Calculated properties

DFT (r2SCAN) predicts that hexagonal Hf3In3IrPd (P-6, no. 174) has a density of states N(E) averaged over approximately EF ± 0.2 eV of 0.362 states/eV per atom.
DFT (r2SCAN) predicts that monoclinic Ag2AuSn4 (C2/m, no. 12) (biaxial ε∥ = +1.5%, (001) plane) has a density of states N(E) averaged over approximately EF ± 0.2 eV of 0.393 states/eV per atom, a strain energy Es of 3.015 meV atom⁻¹ and an average in-plane stress (σxx + σyy)/2 (tensile > 0) of 1.321 GPa.
hybrid DFT (HSE06) predicts that orthorhombic AgAl2Cu2Rh3 (Pmmm, no. 47) (uniaxial strain ∥ [010]: -0.8%) has a density of states N(E) averaged over approximately EF ± 0.2 eV of 0.208 states/eV per atom, a strain energy Es of 0.529 meV atom⁻¹ and a uniaxial stress σ (positive in tension) of -1.773 GPa.
DFT (r2SCAN) predicts that hexagonal AlNiPdTi (P-6m2, no. 187) (biaxial ε∥ = +1%, (10-10) plane) (remark: doubtful: the differences between the cells may be largely numerical noise or rounding) has a density of states N(E) averaged over approximately EF ± 0.2 eV of 0.690 states/eV per atom.
BLYP predicts that rhombohedral Ag2AlMgSc4 (R-3m, no. 166) has a density of states N(E) averaged over approximately EF ± 0.2 eV of 1.147 states/eV per atom.
DFT (LDA) predicts that cubic Mo2NbW (Fm-3m, no. 225) has a density of states N(E) averaged over approximately EF ± 0.2 eV of 0.505 states/eV per atom and a mean magnitude of the group velocity on the Fermi surface of 6.892 10⁵ m/s.
DFT-PBEsol gives orthorhombic IrRuY (Imma, no. 74) (biaxial ε∥ = -1.2%, (001) plane) (remark: doubtful: the average over energy may be far from the value at the Fermi level itself, and can even change the other way) a density of states N(E) averaged over approximately EF ± 0.2 eV of 0.945 states/eV per atom.
rev-vdW-DF2 gives monoclinic HfSSe2TeTi (Pm, no. 6) (shear strain of +6.75% between the [001] and [010] directions) (remark: doubtful: the cells may differ in a second way, such as a distortion that only some of them made, so their differences needn't come from the stated change) a density of states N(E) averaged over approximately EF ± 0.2 eV of 0.181 states/eV per atom and a strain energy Es of 12.86 meV atom⁻¹.
DFT (LDA) predicts that monoclinic Cu3Sb4 (C2/m, no. 12) (7.5 GPa) has a density of states N(E) averaged over approximately EF ± 0.2 eV of 0.350 states/eV per atom.
r²SCAN-L predicts that NbW4Mo5 (P4/mmm) (remark: doubtful) has a density of states N(E) averaged over approximately EF ± 0.2 eV of 0.607 states/eV per atom.
LAK predicts that PbSiP2 (P3m1) (-4.5% biaxial strain in the (0001) plane, other dimensions held) has a density of states N(E) averaged over approximately EF ± 0.2 eV of 0.145 states/eV per atom.
DFT-PBEsol predicts that orthorhombic Al3Zn3Zr2 (Pmmm, no. 47) (biaxial ε∥ = +1.5%, (100) plane) has a density of states N(E) averaged over approximately EF ± 0.2 eV of 0.301 states/eV per atom, a strain energy Es of 4.816 meV atom⁻¹ and an average in-plane stress (σxx + σyy)/2 (tensile > 0) of 3.196 GPa.
DFT (LDA) gives monoclinic Hf2Se4TaTe2 (C2/m, no. 12) (shear strain of +0.75% between the [010] and [001] directions) a density of states N(E) averaged over approximately EF ± 0.2 eV of 0.395 states/eV per atom.
optB88-vdW gives rhombohedral CMo2Sn (R3m, no. 160) a density of states N(E) averaged over approximately EF ± 0.2 eV of 0.713 states/eV per atom and a mean magnitude of the group velocity on the Fermi surface of 3.889 10⁵ m/s.
DFT (r2SCAN) predicts that tetragonal Al4CoIr5 (P4/mmm, no. 123) (biaxial ε∥ = +1%, (001) plane) (remark: doubtful: the run may have ended in a false, metastable or unconverged electronic or spin state) has a density of states N(E) averaged over approximately EF ± 0.2 eV of 0.889 states/eV per atom and a maximum local spin moment of 0.001 μ_B.
HISS gives hexagonal Ba2NiPdSb2 (P-6m2, no. 187) (+2.4% equibiaxial strain in (0001), other strain components zero) (remark: doubtful: the cells may be in different spin or electronic states, so their differences needn't come from the stated change) a density of states N(E) averaged over approximately EF ± 0.2 eV of 0.339 states/eV per atom, a spin polarisation near the Fermi level of -52.29 %, a maximum local spin moment of 0.979 μ_B, a strain energy Es of -2.018 meV atom⁻¹ and an average in-plane stress (σxx + σyy)/2 (tensile > 0) of 2.005 GPa.